Relaxed structures from a DFT study of a Ga vacancy near the interface of pseudomorphic Al0.25Ga0.75N on GaN(0001)

They can include metastable forms and reference structures, such as a clean host or a free molecule. Learned potentials proposed many of the starting structures, and made any amorphous part.

A periodic cell (Al20Ga139N160, charge -2, net moment 1 μB), relaxed in HSE06:
319
Lattice="12.7344 0 0 0 11.0283 0 0 0 25.7721" pbc="T T T"
N -0.001 1.84 0.71
N 3.182 1.838 0.667
N 6.366 1.84 0.707
N 9.55 1.838 0.661
N 1.589 4.594 0.711
N 4.776 4.593 0.707
N 7.956 4.594 0.703
N 11.143 4.593 0.705
N -0.001 7.352 0.665
N 3.182 7.355 0.711
N 6.367 7.352 0.662
N 9.549 7.354 0.705
N 1.593 10.108 0.711
N 4.772 10.108 0.711
N 7.96 10.108 0.709
N 11.14 10.108 0.709
Ga 1.595 0.921 1.334
Ga 4.77 0.922 1.332
Ga 7.963 0.922 1.329
Ga 11.136 0.922 1.33
Ga 3.183 3.671 1.332
Ga 6.367 3.676 1.342
Ga 9.549 3.671 1.327
Ga 12.732 3.676 1.344
Ga 1.586 6.436 1.333
Ga 4.78 6.435 1.33
Ga 7.954 6.435 1.327
Ga 11.145 6.435 1.328
Ga 3.182 9.19 1.347
Ga 6.366 9.184 1.33
Ga 9.55 9.189 1.342
Ga 12.733 9.185 1.332
N 1.594 0.92 3.29
N 4.773 0.92 3.289
N 7.96 0.921 3.286
N 11.141 0.92 3.287
N 0 3.676 3.295
N 3.183 3.674 3.289
N 6.367 3.676 3.294
N 9.551 3.674 3.284
N 1.59 6.435 3.288
N 4.777 6.434 3.287
N 7.957 6.434 3.284
N 11.145 6.435 3.285
N 0 9.189 3.288
N 3.183 9.191 3.298
N 6.366 9.188 3.287
N 9.551 9.191 3.293
Ga 0 1.837 3.93
Ga 3.184 1.838 3.934
Ga 6.368 1.838 3.929
Ga 9.551 1.839 3.931
Ga 1.593 4.596 3.93
Ga 4.775 4.596 3.929
Ga 7.96 4.596 3.927
Ga 11.141 4.596 3.928
Ga 0 7.353 3.933
Ga 3.183 7.352 3.93
Ga 6.368 7.352 3.931
Ga 9.551 7.351 3.927
Ga 1.591 10.11 3.933
Ga 4.777 10.11 3.93
Ga 7.958 10.11 3.927
Ga 11.143 10.11 3.929
N 0.002 1.838 5.881
N 3.184 1.839 5.885
N 6.368 1.839 5.88
N 9.553 1.838 5.88
N 1.594 4.597 5.881
N 4.776 4.596 5.881
N 7.961 4.596 5.876
N 11.144 4.596 5.877
N 0.002 7.354 5.882
N 3.183 7.354 5.881
N 6.368 7.354 5.88
N 9.552 7.353 5.876
N 1.592 10.111 5.885
N 4.776 10.111 5.882
N 7.96 10.109 5.877
N 11.145 10.11 5.88
Ga 1.592 0.921 6.532
Ga 4.777 0.92 6.529
Ga 7.961 0.918 6.525
Ga 11.144 0.919 6.528
Ga 0.001 3.677 6.528
Ga 3.184 3.678 6.528
Ga 6.371 3.678 6.528
Ga 9.552 3.677 6.526
Ga 1.593 6.434 6.529
Ga 4.776 6.435 6.525
Ga 7.961 6.434 6.525
Ga 11.143 6.434 6.525
Ga 0 9.191 6.53
Ga 3.185 9.192 6.53
Ga 6.369 9.192 6.527
Ga 9.552 9.191 6.527
N 1.594 0.922 8.481
N 4.776 0.92 8.476
N 7.96 0.916 8.468
N 11.147 0.919 8.472
N 0.004 3.676 8.475
N 3.185 3.678 8.476
N 6.372 3.678 8.476
N 9.555 3.677 8.466
N 1.594 6.435 8.477
N 4.774 6.436 8.468
N 7.962 6.436 8.466
N 11.146 6.435 8.465
N 0.002 9.192 8.477
N 3.185 9.193 8.481
N 6.369 9.194 8.471
N 9.553 9.193 8.473
Ga 3.187 1.841 9.127
Ga 6.374 1.836 9.119
Ga 9.552 1.839 9.123
Ga 12.732 1.84 9.132
Ga 1.593 4.597 9.129
Ga 4.777 4.601 9.118
Ga 7.971 4.602 9.131
Ga 11.142 4.598 9.126
Ga 3.186 7.352 9.127
Ga 6.371 7.353 9.122
Ga 9.554 7.351 9.126
Ga 12.733 7.352 9.125
Ga 1.591 10.112 9.129
Ga 4.782 10.111 9.129
Ga 7.961 10.108 9.131
Ga 11.143 10.112 9.131
N 9.55 1.827 11.049
N 6.359 7.356 11.048
N 0.001 1.84 11.079
N 3.189 1.845 11.075
N 6.375 1.834 11.063
N 1.6 4.599 11.076
N 4.777 4.604 11.063
N 7.976 4.603 11.066
N 11.149 4.605 11.055
N 9.562 7.35 11.055
N 0.006 7.355 11.068
N 3.184 7.355 11.076
N 1.592 10.117 11.078
N 4.781 10.117 11.076
N 7.959 10.104 11.076
N 11.148 10.111 11.074
Ga 1.594 0.929 11.726
Ga 4.785 0.927 11.726
Ga 7.973 0.919 11.722
Ga 11.132 0.925 11.735
Ga 3.193 3.685 11.726
Ga 6.4 3.693 11.668
Ga 12.724 3.686 11.724
Ga 1.59 6.437 11.723
Ga 4.789 6.441 11.72
Ga 11.139 6.431 11.725
Ga 3.188 9.197 11.711
Ga 6.373 9.176 11.734
Ga 9.554 9.175 11.724
Ga 12.733 9.189 11.724
Ga 9.557 3.673 11.78
Ga 7.962 6.437 11.781
N 9.706 3.529 13.621
N 6.158 3.555 13.571
N 7.907 6.634 13.621
N 1.631 0.944 13.682
N 4.745 0.947 13.683
N 8.002 0.922 13.677
N 11.143 0.896 13.685
N 0.035 3.687 13.659
N 3.193 3.657 13.684
N 1.568 6.457 13.68
N 4.798 6.471 13.677
N 11.179 6.451 13.674
N 0.016 9.145 13.679
N 3.179 9.2 13.656
N 6.337 9.195 13.685
N 9.577 9.202 13.66
Ga 6.407 1.806 14.326
Al 3.191 1.853 14.284
Al 9.573 1.854 14.271
Ga 12.726 1.854 14.286
Ga 1.592 4.601 14.299
Ga 4.773 4.645 14.329
Ga 11.092 4.575 14.278
Ga 9.508 7.313 14.279
Al 12.726 7.342 14.28
Ga 3.184 7.366 14.297
Al 6.395 7.361 14.273
Ga 1.591 10.115 14.295
Ga 4.768 10.122 14.301
Ga 7.972 10.089 14.287
Ga 11.152 10.095 14.3
N 3.184 1.843 16.183
N 9.558 1.821 16.18
N 0.001 7.35 16.18
N 6.354 7.366 16.181
N 0.002 1.874 16.253
N 6.365 1.863 16.268
N 1.563 4.58 16.259
N 4.797 4.583 16.269
N 11.177 4.577 16.251
N 3.181 7.391 16.258
N 9.553 7.388 16.252
N 1.621 10.094 16.256
N 4.737 10.097 16.262
N 7.989 10.089 16.255
N 11.118 10.085 16.263
N 7.906 4.564 16.469
Ga 1.596 0.928 16.848
Ga 11.132 0.923 16.846
Ga 9.509 3.686 16.794
Al 12.722 3.681 16.84
Ga 7.948 6.392 16.795
Ga 11.133 6.427 16.836
Al 3.182 9.192 16.85
Ga 6.369 9.179 16.847
Al 9.549 9.177 16.84
Ga 4.769 0.925 16.858
Ga 7.978 0.925 16.851
Ga 3.182 3.674 16.857
Al 6.387 3.687 16.86
Ga 1.582 6.438 16.851
Ga 4.793 6.445 16.856
Ga 12.732 9.176 16.85
N 0.002 3.675 18.743
N 3.178 9.188 18.748
N 9.551 9.193 18.744
N 1.622 0.936 18.815
N 4.733 0.931 18.821
N 7.989 0.935 18.82
N 11.114 0.931 18.816
N 3.172 3.637 18.821
N 9.572 3.621 18.823
N 6.322 3.651 18.78
N 1.557 6.451 18.817
N 4.802 6.452 18.823
N 7.921 6.48 18.824
N 11.174 6.451 18.812
N 0.001 9.149 18.817
N 6.36 9.159 18.817
Ga 7.95 4.59 19.316
Al 3.179 1.838 19.411
Ga 6.361 1.838 19.417
Al 9.553 1.841 19.404
Ga 12.73 1.847 19.404
Ga 1.577 4.59 19.407
Ga 4.772 4.589 19.418
Ga 11.139 4.585 19.397
Al 12.727 7.347 19.405
Ga 3.181 7.357 19.409
Al 6.371 7.353 19.406
Ga 9.541 7.356 19.397
Ga 1.594 10.105 19.408
Ga 4.765 10.103 19.409
Ga 7.965 10.104 19.404
Ga 11.133 10.103 19.403
N 3.18 1.837 21.307
N 9.549 1.83 21.306
N 7.922 4.574 21.343
N -0.001 7.352 21.304
N 6.358 7.354 21.308
N 6.363 1.866 21.384
N 12.733 1.875 21.373
N 1.555 4.576 21.376
N 4.797 4.579 21.385
N 11.176 4.577 21.374
N 3.178 7.39 21.377
N 9.552 7.39 21.374
N 1.621 10.091 21.375
N 4.738 10.089 21.377
N 7.989 10.086 21.374
N 11.109 10.088 21.374
Ga 9.54 3.671 21.942
Ga 7.95 6.426 21.943
Ga 1.595 0.923 21.967
Ga 4.765 0.921 21.97
Ga 7.966 0.919 21.966
Ga 11.132 0.922 21.964
Ga 3.179 3.668 21.971
Al 6.371 3.678 21.952
Al 12.729 3.676 21.968
Ga 1.58 6.436 21.967
Ga 4.779 6.439 21.968
Ga 11.146 6.435 21.961
Al 3.18 9.189 21.971
Ga 6.365 9.18 21.966
Al 9.549 9.186 21.966
Ga 12.731 9.18 21.965
N 1.624 0.938 23.931
N 4.737 0.937 23.934
N 7.992 0.937 23.931
N 11.108 0.937 23.93
N 3.18 3.635 23.934
N 9.548 3.636 23.919
N 6.365 3.676 23.86
N 12.733 3.674 23.868
N 1.555 6.452 23.931
N 4.806 6.453 23.933
N 7.922 6.451 23.919
N 11.176 6.452 23.928
N 12.733 9.149 23.93
N 3.181 9.19 23.869
N 6.365 9.151 23.931
N 9.549 9.19 23.867
Al 3.181 1.837 24.538
Ga 6.366 1.844 24.52
Al 9.549 1.84 24.529
Ga 12.732 1.842 24.525
Ga 1.585 4.592 24.526
Ga 4.78 4.591 24.521
Ga 7.954 4.592 24.515
Ga 11.141 4.591 24.518
Ga 3.181 7.356 24.527
Al 6.368 7.35 24.53
Ga 9.547 7.354 24.517
Al 12.731 7.351 24.535
Ga 1.593 10.106 24.526
Ga 4.769 10.106 24.527
Ga 7.962 10.106 24.524
Ga 11.136 10.106 24.524

A periodic cell (Al20Ga139N160, charge -3), relaxed in HSE06:
319
Lattice="12.7344 0 0 0 11.0283 0 0 0 25.7721" pbc="T T T"
N -0.001 1.84 0.708
N 3.182 1.837 0.664
N 6.366 1.841 0.702
N 9.55 1.838 0.658
N 1.589 4.594 0.708
N 4.776 4.593 0.703
N 7.956 4.594 0.698
N 11.143 4.593 0.702
N -0.001 7.353 0.664
N 3.182 7.355 0.708
N 6.367 7.352 0.658
N 9.549 7.354 0.702
N 1.593 10.108 0.709
N 4.772 10.108 0.708
N 7.96 10.108 0.706
N 11.14 10.108 0.707
Ga 1.595 0.922 1.333
Ga 4.771 0.922 1.329
Ga 7.963 0.923 1.326
Ga 11.136 0.922 1.329
Ga 3.183 3.671 1.329
Ga 6.367 3.676 1.338
Ga 9.549 3.671 1.325
Ga 12.732 3.676 1.342
Ga 1.586 6.436 1.331
Ga 4.78 6.435 1.327
Ga 7.953 6.434 1.324
Ga 11.145 6.435 1.326
Ga -0.001 9.185 1.332
Ga 3.183 9.19 1.345
Ga 6.366 9.184 1.328
Ga 9.55 9.189 1.341
N 1.593 0.92 3.288
N 4.773 0.92 3.285
N 7.96 0.92 3.282
N 11.14 0.92 3.285
N 0 3.676 3.293
N 3.183 3.674 3.285
N 6.367 3.676 3.289
N 9.55 3.674 3.28
N 1.589 6.434 3.286
N 4.776 6.434 3.283
N 7.957 6.434 3.28
N 11.144 6.434 3.283
N 0 9.189 3.287
N 3.182 9.191 3.295
N 6.366 9.188 3.283
N 9.551 9.19 3.291
Ga -0.001 1.837 3.932
Ga 3.184 1.838 3.935
Ga 6.367 1.838 3.929
Ga 9.55 1.839 3.932
Ga 1.592 4.596 3.931
Ga 4.775 4.595 3.929
Ga 7.96 4.596 3.927
Ga 11.141 4.595 3.929
Ga -0.001 7.352 3.934
Ga 3.183 7.351 3.931
Ga 6.367 7.352 3.932
Ga 9.55 7.351 3.928
Ga 1.591 10.11 3.935
Ga 4.776 10.11 3.931
Ga 7.958 10.11 3.928
Ga 11.143 10.11 3.931
N 0.001 1.838 5.88
N 3.183 1.838 5.882
N 6.367 1.838 5.876
N 9.552 1.838 5.877
N 1.593 4.596 5.879
N 4.775 4.595 5.876
N 7.96 4.596 5.872
N 11.143 4.595 5.875
N 0.001 7.354 5.88
N 3.183 7.354 5.879
N 6.367 7.353 5.877
N 9.551 7.353 5.875
N 1.592 10.111 5.884
N 4.776 10.11 5.879
N 7.959 10.109 5.874
N 11.144 10.11 5.879
Ga 1.592 0.921 6.537
Ga 4.777 0.92 6.534
Ga 7.959 0.918 6.53
Ga 11.143 0.92 6.533
Ga 0 3.677 6.533
Ga 3.185 3.677 6.533
Ga 6.37 3.677 6.532
Ga 9.55 3.677 6.531
Ga 1.592 6.433 6.534
Ga 4.776 6.433 6.529
Ga 7.96 6.432 6.531
Ga 11.142 6.433 6.529
Ga -0.001 9.191 6.535
Ga 3.185 9.191 6.535
Ga 6.368 9.191 6.532
Ga 9.55 9.19 6.532
N 1.593 0.922 8.481
N 4.775 0.92 8.473
N 7.959 0.915 8.466
N 11.146 0.919 8.473
N 0.002 3.676 8.475
N 3.184 3.677 8.473
N 6.369 3.677 8.469
N 9.551 3.676 8.466
N 1.593 6.434 8.476
N 4.774 6.435 8.465
N 7.96 6.433 8.465
N 11.145 6.435 8.465
N 0.001 9.192 8.478
N 3.184 9.192 8.48
N 6.368 9.193 8.471
N 9.551 9.192 8.473
Ga 3.189 1.842 9.137
Ga 6.372 1.839 9.135
Ga 9.548 1.84 9.131
Ga 12.731 1.84 9.139
Ga 1.595 4.594 9.138
Ga 4.78 4.598 9.134
Ga 7.962 4.597 9.15
Ga 11.138 4.597 9.134
Ga 3.188 7.35 9.134
Ga 9.55 7.349 9.134
Ga 6.369 7.35 9.13
Ga 12.732 7.35 9.131
Ga 1.591 10.112 9.135
Ga 4.782 10.113 9.138
Ga 7.959 10.11 9.138
Ga 11.14 10.112 9.137
N 3.188 1.844 11.076
N 6.375 1.827 11.059
N 9.547 1.827 11.052
N 12.733 1.84 11.081
N 1.597 4.597 11.077
N 4.772 4.606 11.058
N 7.966 4.598 11.067
N 11.146 4.605 11.057
N 9.562 7.349 11.057
N 0.005 7.356 11.07
N 3.181 7.354 11.076
N 6.358 7.353 11.051
N 1.591 10.117 11.08
N 4.779 10.114 11.078
N 7.957 10.101 11.078
N 11.146 10.112 11.077
Ga 1.596 0.932 11.733
Ga 4.791 0.932 11.745
Ga 7.963 0.922 11.732
Ga 11.126 0.929 11.741
Ga 3.202 3.686 11.745
Ga 12.721 3.687 11.73
Ga 1.591 6.434 11.728
Ga 4.789 6.431 11.728
Ga 11.136 6.43 11.728
Ga 3.189 9.194 11.718
Ga 6.37 9.171 11.741
Ga 9.549 9.174 11.73
Ga 12.732 9.19 11.728
Ga 6.386 3.684 11.774
Ga 9.538 3.679 11.792
Ga 7.958 6.42 11.791
N 9.729 3.527 13.623
N 6.226 3.591 13.608
N 7.921 6.661 13.623
N 1.623 0.94 13.686
N 4.725 0.916 13.69
N 7.994 0.922 13.68
N 11.141 0.898 13.689
N 0.032 3.69 13.664
N 3.161 3.656 13.691
N 1.563 6.456 13.683
N 4.797 6.461 13.679
N 11.183 6.456 13.677
N 0.014 9.146 13.682
N 3.172 9.186 13.66
N 6.333 9.189 13.69
N 9.579 9.213 13.664
Al 3.194 1.855 14.276
Ga 6.386 1.886 14.286
Al 9.559 1.859 14.268
Ga 12.723 1.858 14.285
Ga 1.595 4.597 14.298
Ga 4.835 4.584 14.288
Ga 11.099 4.577 14.278
Ga 3.191 7.348 14.294
Al 6.393 7.349 14.269
Ga 9.514 7.327 14.278
Al 12.729 7.343 14.281
Ga 1.593 10.113 14.294
Ga 4.762 10.118 14.299
Ga 7.962 10.1 14.284
Ga 11.151 10.101 14.3
N 3.181 1.841 16.184
N 9.558 1.821 16.182
N 0.003 7.352 16.184
N 6.356 7.365 16.182
N 0.002 1.876 16.257
N 6.363 1.862 16.265
N 1.561 4.582 16.266
N 4.796 4.581 16.265
N 11.184 4.581 16.256
N 3.18 7.388 16.261
N 9.56 7.396 16.256
N 1.621 10.093 16.26
N 4.735 10.092 16.267
N 7.989 10.089 16.258
N 11.121 10.088 16.267
N 7.924 4.575 16.559
Ga 1.598 0.929 16.842
Ga 4.774 0.927 16.842
Ga 7.966 0.93 16.836
Ga 11.131 0.926 16.843
Ga 3.19 3.676 16.843
Al 6.386 3.685 16.835
Ga 9.524 3.683 16.795
Al 12.727 3.683 16.84
Ga 1.584 6.437 16.848
Ga 4.794 6.432 16.841
Ga 7.953 6.407 16.795
Ga 11.136 6.429 16.836
Al 3.183 9.188 16.847
Ga 6.367 9.178 16.841
Al 9.55 9.183 16.838
Ga 12.733 9.178 16.848
N 0.004 3.675 18.747
N 9.554 9.197 18.747
N 1.622 0.935 18.816
N 4.731 0.929 18.819
N 7.99 0.936 18.819
N 11.116 0.93 18.819
N 3.171 3.637 18.82
N 6.315 3.646 18.776
N 9.586 3.615 18.833
N 1.557 6.452 18.82
N 4.803 6.453 18.821
N 7.923 6.495 18.833
N 11.176 6.452 18.817
N 0.002 9.149 18.82
N 3.177 9.187 18.75
N 6.359 9.161 18.819
Ga 7.95 4.59 19.263
Al 3.181 1.839 19.403
Ga 6.359 1.838 19.405
Al 9.554 1.838 19.402
Ga 12.731 1.847 19.399
Ga 1.581 4.589 19.402
Ga 4.773 4.588 19.407
Ga 11.143 4.586 19.397
Al 12.729 7.348 19.404
Ga 3.184 7.355 19.403
Al 6.369 7.356 19.403
Ga 9.543 7.36 19.396
Ga 1.595 10.105 19.403
Ga 4.765 10.105 19.401
Ga 7.964 10.107 19.396
Ga 11.135 10.104 19.4
N 3.18 1.838 21.305
N 9.55 1.828 21.308
N 7.923 4.574 21.33
N 0 7.352 21.305
N 6.357 7.356 21.309
N -0.001 1.875 21.374
N 6.364 1.865 21.381
N 1.556 4.576 21.376
N 4.797 4.579 21.382
N 11.179 4.579 21.378
N 3.178 7.39 21.376
N 9.555 7.392 21.377
N 1.622 10.091 21.375
N 4.738 10.089 21.376
N 7.99 10.086 21.374
N 11.111 10.089 21.375
Al 6.374 3.68 21.938
Ga 9.536 3.674 21.929
Ga 7.95 6.422 21.929
Ga 1.596 0.924 21.962
Ga 4.766 0.922 21.963
Ga 7.964 0.919 21.96
Ga 11.133 0.922 21.961
Ga 3.181 3.668 21.964
Al 12.73 3.677 21.965
Ga 1.582 6.436 21.962
Ga 4.779 6.437 21.962
Ga 11.146 6.436 21.959
Al 3.181 9.189 21.966
Ga 6.365 9.181 21.96
Al 9.549 9.187 21.963
Ga 12.732 9.181 21.962
N 1.624 0.938 23.93
N 4.737 0.938 23.931
N 7.992 0.937 23.929
N 11.108 0.937 23.929
N 3.18 3.635 23.931
N 9.548 3.636 23.914
N -0.001 3.674 23.867
N 6.366 3.676 23.853
N 1.555 6.452 23.93
N 4.806 6.454 23.93
N 7.922 6.452 23.914
N 11.177 6.453 23.929
N -0.001 9.15 23.93
N 3.181 9.19 23.868
N 6.365 9.152 23.929
N 9.549 9.191 23.866
Al 3.182 1.837 24.534
Ga 6.366 1.845 24.514
Al 9.549 1.841 24.524
Ga 12.733 1.842 24.523
Ga 1.586 4.592 24.523
Ga 4.781 4.591 24.515
Ga 7.954 4.593 24.507
Ga 11.141 4.59 24.513
Al 6.369 7.35 24.524
Ga 3.182 7.356 24.523
Ga 9.546 7.354 24.512
Al 12.732 7.351 24.533
Ga 1.594 10.106 24.523
Ga 4.77 10.106 24.522
Ga 7.961 10.107 24.521
Ga 11.136 10.106 24.522

A periodic cell (Al20Ga139N160, charge +4, net moment 1 μB), relaxed in HSE06:
319
Lattice="12.7344 0 0 0 11.0283 0 0 0 25.7721" pbc="T T T"
N 0.001 1.845 0.721
N 3.186 1.843 0.678
N 6.369 1.847 0.722
N 9.551 1.844 0.677
N 1.592 4.597 0.722
N 4.78 4.598 0.724
N 7.958 4.598 0.725
N 11.144 4.597 0.722
N 0.001 7.356 0.678
N 3.186 7.358 0.723
N 6.369 7.355 0.679
N 9.551 7.358 0.723
N 1.595 10.113 0.723
N 4.775 10.114 0.722
N 7.962 10.115 0.723
N 11.142 10.113 0.723
Ga 1.597 0.927 1.342
Ga 4.772 0.928 1.344
Ga 7.964 0.928 1.345
Ga 11.138 0.927 1.342
Ga 3.184 3.675 1.345
Ga 9.551 3.675 1.346
Ga 1.587 6.44 1.342
Ga 4.781 6.439 1.345
Ga 7.955 6.44 1.346
Ga 11.148 6.44 1.343
Ga 0 9.189 1.343
Ga 6.368 9.19 1.341
Ga 0.001 3.68 1.355
Ga 6.368 3.681 1.361
Ga 3.184 9.195 1.354
Ga 9.552 9.195 1.356
N 1.587 0.927 3.302
N 4.77 0.928 3.306
N 7.955 0.928 3.307
N 11.136 0.927 3.302
N 3.178 3.681 3.306
N 6.362 3.682 3.32
N 9.544 3.681 3.307
N 12.728 3.682 3.309
N 1.583 6.44 3.301
N 4.771 6.438 3.306
N 7.953 6.438 3.308
N 11.139 6.439 3.302
N 3.178 9.197 3.308
N 6.363 9.195 3.301
N 9.546 9.196 3.31
N 12.729 9.194 3.302
Ga 3.175 1.843 3.926
Ga 6.362 1.843 3.932
Ga 9.548 1.843 3.929
Ga 12.728 1.844 3.928
Ga 1.583 4.603 3.925
Ga 4.768 4.601 3.93
Ga 7.954 4.601 3.932
Ga 11.137 4.603 3.925
Ga 3.174 7.358 3.922
Ga 6.362 7.36 3.925
Ga 9.549 7.358 3.925
Ga 12.728 7.359 3.929
Ga 1.584 10.116 3.924
Ga 4.77 10.115 3.921
Ga 7.954 10.115 3.923
Ga 11.139 10.117 3.926
N 3.169 1.844 5.893
N 6.358 1.846 5.913
N 9.543 1.845 5.897
N 12.721 1.848 5.897
N 1.574 4.603 5.894
N 4.763 4.601 5.91
N 7.947 4.602 5.913
N 11.131 4.603 5.894
N 3.167 7.36 5.889
N 6.356 7.363 5.893
N 9.545 7.36 5.894
N 12.721 7.359 5.895
N 1.578 10.117 5.89
N 4.763 10.116 5.889
N 7.95 10.117 5.892
N 11.134 10.12 5.893
Ga 1.575 0.924 6.506
Ga 4.755 0.921 6.497
Ga 7.958 0.922 6.503
Ga 11.134 0.926 6.513
Ga 3.158 3.68 6.498
Ga 6.354 3.684 6.51
Ga 9.548 3.68 6.503
Ga 12.718 3.684 6.514
Ga 1.576 6.441 6.507
Ga 11.134 6.437 6.511
Ga 4.759 6.451 6.493
Ga 7.95 6.452 6.496
Ga 3.167 9.199 6.502
Ga 6.356 9.204 6.5
Ga 9.545 9.2 6.504
Ga 12.723 9.197 6.508
N 1.571 0.928 8.478
N 4.749 0.921 8.476
N 7.958 0.921 8.488
N 11.124 0.932 8.491
N 3.147 3.681 8.478
N 9.541 3.68 8.486
N 12.705 3.685 8.496
N 1.571 6.44 8.481
N 11.128 6.43 8.489
N 4.751 6.456 8.471
N 7.946 6.459 8.477
N 3.163 9.201 8.478
N 6.352 9.206 8.474
N 9.542 9.202 8.479
N 12.717 9.197 8.479
N 6.348 3.686 8.552
Ga 6.352 1.796 9.038
Ga 4.708 4.63 9.031
Ga 7.981 4.633 9.034
Ga 3.156 1.841 9.084
Ga 9.543 1.849 9.105
Ga 12.719 1.845 9.098
Ga 1.557 4.608 9.095
Ga 11.121 4.601 9.116
Ga 3.152 7.368 9.085
Ga 6.345 7.373 9.07
Ga 9.551 7.37 9.084
Ga 12.716 7.362 9.093
Ga 1.569 10.12 9.09
Ga 4.754 10.109 9.085
Ga 7.95 10.106 9.088
Ga 11.134 10.12 9.093
N 6.337 7.369 11.045
N 3.164 1.847 11.062
N 6.354 1.826 11.082
N 12.717 1.847 11.073
N 9.527 1.866 11.108
N 1.555 4.603 11.076
N 4.724 4.618 11.073
N 7.94 4.63 11.082
N 11.076 4.589 11.127
N 3.157 7.359 11.064
N 9.543 7.361 11.058
N 12.71 7.355 11.068
N 1.569 10.121 11.063
N 4.759 10.121 11.064
N 7.943 10.112 11.069
N 11.131 10.125 11.068
Ga 6.335 3.689 11.212
Ga 7.937 6.477 11.636
Ga 1.57 0.923 11.69
Ga 4.737 0.921 11.665
Ga 7.96 0.907 11.676
Ga 11.137 0.927 11.689
Ga 3.133 3.673 11.666
Ga 9.479 3.687 11.722
Ga 12.696 3.677 11.685
Ga 1.563 6.443 11.684
Ga 11.126 6.443 11.694
Ga 4.751 6.468 11.658
Ga 3.156 9.202 11.659
Ga 6.346 9.204 11.675
Ga 9.55 9.199 11.666
Ga 12.72 9.195 11.686
N 4.734 0.954 13.648
N 3.155 3.643 13.648
N 12.669 3.673 13.65
N 4.787 6.474 13.645
N 7.923 6.729 13.575
N 3.159 9.206 13.622
N 9.57 9.199 13.632
N 8.001 0.903 13.661
N 11.114 0.947 13.662
N 1.617 0.951 13.663
N 1.548 6.448 13.662
N 11.165 6.442 13.676
N -0.001 9.157 13.659
N 6.342 9.178 13.66
N 9.373 3.673 13.875
Al 9.565 1.728 14.322
Ga 0 1.838 14.296
Al 3.164 1.84 14.279
Ga 1.511 4.604 14.284
Al -0.001 7.364 14.272
Ga 3.121 7.404 14.281
Al 6.31 7.396 14.275
Ga 9.603 7.381 14.285
Ga 7.978 10.037 14.283
Ga 1.573 10.125 14.283
Ga 4.729 10.082 14.277
Ga 11.165 10.11 14.28
Ga 6.376 1.479 14.379
Ga 11.152 4.637 14.354
Ga 4.447 4.787 14.368
N 8.156 3.946 14.493
N 8.093 4.125 15.741
N 3.196 1.836 16.161
N 6.371 1.816 16.223
N 9.595 1.762 16.184
N 0.021 1.872 16.244
N 1.593 4.575 16.23
N 4.836 4.577 16.191
N 0.016 7.345 16.163
N 3.2 7.379 16.229
N 6.365 7.352 16.156
N 9.591 7.397 16.233
N 1.635 10.088 16.233
N 4.739 10.09 16.226
N 8.001 10.07 16.236
N 11.148 10.081 16.231
N 11.234 4.587 16.271
Al 6.339 3.607 16.758
Ga 1.608 0.91 16.866
Ga 4.73 0.898 16.887
Ga 8.011 0.884 16.897
Ga 11.2 0.884 16.883
Ga 3.173 3.639 16.878
Ga 9.72 3.573 16.857
Al 0.054 3.663 16.875
Ga 1.595 6.435 16.866
Ga 11.194 6.442 16.895
Ga 4.784 6.457 16.888
Ga 0.028 9.17 16.866
Al 3.179 9.184 16.859
Ga 6.349 9.232 16.872
Al 9.601 9.228 16.862
Ga 7.972 6.788 16.951
N 6.415 3.686 18.624
N 0.026 3.672 18.745
N 3.201 9.187 18.735
N 9.566 9.188 18.734
N 1.645 0.936 18.804
N 4.761 0.939 18.806
N 8.008 0.93 18.809
N 11.134 0.932 18.813
N 3.213 3.638 18.798
N 9.567 3.636 18.763
N 1.577 6.448 18.803
N 4.824 6.448 18.801
N 7.943 6.456 18.791
N 11.194 6.453 18.818
N 0.017 9.15 18.806
N 6.38 9.149 18.8
Ga 0.025 1.842 19.443
Al 3.196 1.835 19.434
Ga 6.387 1.85 19.414
Al 9.574 1.828 19.428
Ga 1.607 4.594 19.441
Ga 4.813 4.585 19.412
Ga 7.975 4.578 19.405
Ga 11.18 4.591 19.436
Al 0.025 7.355 19.437
Ga 3.189 7.363 19.439
Al 6.36 7.359 19.446
Ga 1.614 10.104 19.436
Ga 4.774 10.103 19.444
Ga 7.982 10.096 19.445
Ga 11.16 10.102 19.444
Ga 9.597 7.372 19.459
N 3.197 1.84 21.303
N 9.564 1.843 21.296
N 6.382 1.886 21.349
N 4.832 4.574 21.348
N 7.94 4.578 21.337
N 0.014 7.352 21.308
N 6.381 7.353 21.304
N 0.015 1.875 21.377
N 1.577 4.577 21.374
N 11.186 4.575 21.368
N 3.199 7.389 21.372
N 9.562 7.39 21.379
N 1.637 10.091 21.374
N 4.757 10.093 21.375
N 8.002 10.091 21.375
N 11.121 10.089 21.377
Ga 1.614 0.923 21.998
Ga 4.781 0.93 21.991
Ga 7.979 0.93 21.989
Ga 11.148 0.925 21.996
Al 0.015 3.675 21.994
Ga 3.201 3.667 21.991
Al 6.383 3.679 21.986
Ga 9.563 3.668 21.991
Ga 1.597 6.439 22
Ga 4.794 6.434 21.993
Ga 7.962 6.436 21.995
Ga 11.168 6.437 22
Ga 0.014 9.182 21.999
Al 3.195 9.191 21.997
Ga 6.378 9.184 22.003
Al 9.562 9.195 22.002
N 1.635 0.942 23.939
N 4.752 0.944 23.932
N 7.998 0.943 23.93
N 11.114 0.942 23.937
N 3.195 3.641 23.933
N 9.555 3.641 23.931
N 0.007 3.68 23.875
N 6.377 3.68 23.866
N 1.566 6.456 23.939
N 4.818 6.452 23.933
N 7.931 6.452 23.933
N 11.183 6.455 23.938
N 0.007 9.154 23.939
N 3.192 9.193 23.877
N 6.374 9.152 23.94
N 9.556 9.193 23.879
Ga 0.007 1.847 24.547
Ga 6.375 1.849 24.548
Ga 1.595 4.595 24.548
Ga 4.789 4.594 24.549
Ga 11.154 4.594 24.549
Ga 3.191 7.36 24.549
Ga 9.557 7.36 24.55
Ga 1.603 10.11 24.55
Ga 4.777 10.111 24.548
Ga 7.97 10.112 24.549
Ga 11.145 10.11 24.55
Al 3.192 1.842 24.555
Al 9.556 1.842 24.555
Ga 7.961 4.594 24.551
Al 0.007 7.355 24.558
Al 6.373 7.353 24.556
